Computed values

Task: estimate the PBEsol result for Mg3ZnSe3Te in Cm.
Answer: ΔEf -0.96 eV/atom

Task: estimate the vdW-DF-C09 result for MnPd5 in Cmmm (remark: doubtful: it includes the strain energy of another functional's geometry).
Answer: ΔEf -0.12 eV/atom

Q: What does HSE06 give for Ti2Sn in P63/mmc?
A: The ΔEf is -0.38 eV/atom.

Q: What does TPSS give for Hf2N2S in Immm (remark: doubtful: it includes the strain energy of another functional's geometry)?
A: The ΔEf is -1.76 eV/atom.

Q: What does mBEEF give for In2B4As3N3 in P3m1?
A: The ΔEf is -0.11 eV/atom.

Q: What does r2SCAN+D3(BJ)-ATM give for KLaO2 in P63/mmc?
A: The ΔEf is -2.90 eV/atom.

Q: What does SevenNet-0 (machine-learned potential) give for CuCNS in P63mc?
A: The ΔEf is 0.09 eV/atom.

Task: estimate the HSE06 result for HgMg4Se2Te3 in R3m.
Answer: ΔEf -0.99 eV/atom

Task: estimate the RPA@r2SCAN result for double perovskite MgLa2GeO6.
Answer: ΔEf -3.13 eV/atom

Q: What does r2SCAN+rVV10 give for InPdCu2Sn8 in I4/mmm?
A: The ΔEf is 0.01 eV/atom.

Q: What does vdW-DF2 give for Ba2MnTeO6 in Fm-3m (remark: not the ground state)?
A: The ΔEf is -2.26 eV/atom.

Q: What does r2SCAN give for Ba2AgCu in P4/mmm?
A: The ΔEf is -0.06 eV/atom.

Task: estimate the HSE06 result for La3LuCo4Si4 in I4mm.
Answer: ΔEf -0.60 eV/atom

Task: estimate the PET-MAD-S 1.6+D3(BJ) (machine-learned potential) result for BaGa2H6 in R3m.
Answer: ΔEf -0.15 eV/atom

Q: What does PET-OMat-S (machine-learned potential) give for Ag2ZnPbS4 in I-4?
A: The ΔEf is -0.28 eV/atom.

Q: What does PBEsol give for GaInP2 in C2/m?
A: The ΔEf is -0.18 eV/atom.

Task: estimate the r2SCAN result for Sc2CuAgSn2S6 in Cm.
Answer: ΔEf -1.12 eV/atom

Q: What does MACE-MPA-0 (machine-learned potential) give for RbCuO in I4/mmm?
A: The ΔEf is -1.05 eV/atom.

Q: What does LDA give for TiNbC2 in R3m?
A: The ΔEf is -0.58 eV/atom.

Q: What does r2SCAN give for CsRbMgSe2 in I-4m2?
A: The ΔEf is -0.99 eV/atom.

Q: What does PBEsol give for CdBiO2I in I4mm?
A: The ΔEf is -1.09 eV/atom.

Q: What does SevenNet-0 (machine-learned potential) give for Ni3In2Bi in P-6m2?
A: The ΔEf is -0.11 eV/atom.

Task: estimate the AM05 result for YZnSbO in P4/nmm (remark: doubtful: it includes the strain energy of another functional's geometry).
Answer: ΔEf -1.66 eV/atom

Task: estimate the rev-vdW-DF2 result for In4GaPAs4 in R3m (remark: doubtful: it includes the strain energy of another functional's geometry).
Answer: ΔEf -0.20 eV/atom